At the HSE06 level, an interstitial H atom near the interface of a Si3N4 layer on Si(111) (depth of 3.1 Å in amorphous Si3N4 from interface 2, 2 Si neighbor(s) in charge state +1, 1 Si neighbor(s) in charge state -1) (remark: one site in one model; includes a wider rearrangement of the stack; the H stays a proton, with its electrons on the stack's own atoms; not converged with the cell's size; its depth differs with its charge; this method missed its lab check) shows an effective correlation energy U for defect charge q = 0 of -0.78 eV.
According to TASK, the near-interface Si_C centre for SiO2 on the polar faces of 4H-SiC, interface model 3 (depth 5.8 Å in 4H-SiC from interface 2, C-face (000-1) 4H-SiC/SiO2, 4-fold Si-coordinated site) (remark: one site in one model; the same calculation in HSE06 missed its lab check) has an effective correlation energy U for defect charge q = +1 of 0.52 eV.
According to r2SCAN, near-interface oxygen vacancy in a-La2O3/a-HfO2 (at a depth of 4.9 Å in amorphous La2O3 from interface 1, 4-fold coordinated by La) (remark: one site in one model; a lower electronic state wasn't relaxed; the same calculation in HSE06 missed its lab check) has an effective correlation energy U for defect charge q = -1 of 0.21 eV.
At the r2SCAN level, a near-interface O_i at the GaN(0001)/Al2SiO5 interface (at 1.3 Å from interface 2 into amorphous Al2SiO5 (GaN (000-1), N face, against Al2SiO5), q = +2: bonded to 2 Al + 1 Si, q = -2: bonded to 3 Al) (remark: one site in one model; the defect moves or rebonds away from this site; its depth differs with its charge; the same calculation in HSE06 missed its lab check) shows an effective correlation energy U for defect charge q = 0 of 2.20 eV.
At the r2SCAN level, carbon interstitial near the heterointerface of an amorphous Al2O3 film on amorphous InGaZn4O7 (0.1 Å into the amorphous Al2O3 from interface 2, bonded to 2 O + 1 Zn at charge +3, bonded to 1 Ga + 1 O + 1 Zn at charge 0) (remark: one site in one model; includes a wider rearrangement of the stack; the defect moves or rebonds away from this site; the same calculation in HSE06 missed its lab check) shows an effective correlation energy U for defect charge q = +1 of -1.70 eV.
At the HSE06 level, a Si vacancy near the SiO2/relaxed Si0.25Ge0.75(001) interface (8.0 Å deep in Si0.25Ge0.75 from interface 1, site coordinated by 3 Ge and 1 Si) (remark: one site in one model; includes a wider rearrangement of the stack; not converged with the cell's size; this method missed its lab check) shows an effective correlation energy U for defect charge q = -1 of 0.19 eV, an effective correlation energy U for defect charge q = -2 of 0.48 eV and an effective correlation energy U for defect charge q = -3 of 0.30 eV.
According to HSE06, an N vacancy near the interface of SiO2 on Si3N4 (model 2) (at a depth of 2.2 Å in amorphous Si3N4 from interface 2, 3-fold coordinated by Si) (remark: one site in one model; this method missed its lab check) has an effective correlation energy U for defect charge q = 0 of -0.49 eV and an effective correlation energy U for defect charge q = -1 of 1.94 eV.
According to TASK, a germanium monovacancy near the interface of SiO2 with the (001) face of germanium (Ge side of interface 1, 3.4 Å in, site bound to 4 Ge) (remark: one site in one model; a nearby site is lower; a lower state of another sort isn't counted; not converged with the cell's size; the same calculation in HSE06 missed its lab check) has an effective correlation energy U for defect charge q = 0 of 0.01 eV and an effective correlation energy U for defect charge q = -1 of 0.38 eV.
According to HISS, H_i near the amorphous-SiO2/β-Ga2O3(-201) heterointerface (host a-SiO2, depth from interface 2: 1.5 Å, bonded neighbors: 1 O at q = +1, 1 Ga at q = -1) (remark: one site in one model; the H stays a proton, with its electrons on the stack's own atoms; the same calculation in HSE06 missed its lab check) has an effective correlation energy U for defect charge q = 0 of -1.75 eV.
According to HISS, substitutional nitrogen (N_O) near the interface in an amorphous Al2O3-on-InGa3Zn2O8 stack, both layers amorphous (1.1 Å from interface 1 in a-InGa3Zn2O8, coordinated by 2 Ga and 1 In) (remark: one site in one model; includes a wider rearrangement of the stack; not converged with the cell's size; the same calculation in HSE06 missed its lab check) has an effective correlation energy U for defect charge q = +2 of 0.52 eV, an effective correlation energy U for defect charge q = +1 of -0.28 eV and an effective correlation energy U for defect charge q = 0 of -0.47 eV.
At the TASK level, Ga on As's site near the interface of HfO2 on GaAs(110) (3.1 Å into the GaAs from interface 1, the upper (110) face of GaAs against HfO2, at a site bonded to 4 Ga) (remark: one site in one model; the same calculation in HSE06 missed its lab check) shows an effective correlation energy U for defect charge q = 0 of 0.61 eV and an effective correlation energy U for defect charge q = -1 of -0.06 eV.
At the r2SCAN level, oxygen interstitial (O_i) in a-InGaZnO4 quenched at a rate of 270 K/ps (at a site where it rests at charge 0 as a peroxide ion, with O bonded to Ga at 2.05 Å, and O bonded to Zn at 1.98 Å, In at 2.28 Å, In at 2.29 Å) (remark: a learned potential made the glass; not checked against measurements, and a related check on crystals missed; a single hole may be bound too weakly; one site in one model; includes a lasting rearrangement of the glass; a lower form of another sort isn't counted) shows a defect correlation energy U_eff of -0.34 eV.